We ran r²SCAN+rVV10 on TlCrSn2Se6 (space group No. 63) and found that its maximum local moment m_max is 2.85 μ_B, its saturation magnetisation μ_0M_s is 0.00 T and its energy of the lowest non-ferromagnetic order relative to the ferromagnetic state is -33 meV per magnetic atom. When Sc2Al (space group P63/mmc) is calculated with r²SCAN, from the optical spectrum, the Drude plasma energy ħω_p is 2.96 eV. We ran DFT (r2SCAN) on rocksalt LaSe and found that its net spin moment is 0.0 μ_B/atom. When Heusler Ni2ZrGa is calculated with PBEsol, harmonic, the lowest zone-centre optic phonon wavenumber calculated with PBEsol (negative when imaginary) is 90 1/cm, the GGA-PBEsol frequency of the top Gamma-point phonon excluding the LO shift is 225 1/cm, the lowest phonon frequency at cell-doubling q-points (PBEsol, negative if imaginary) is 55 1/cm, the PBEsol frequency of the most unstable phonon mode (negative, or 0 if no mode is unstable) is 0 1/cm, the maximum phonon frequency (PBEsol) is 232 1/cm and the average phonon frequency (PBEsol) is 149 1/cm.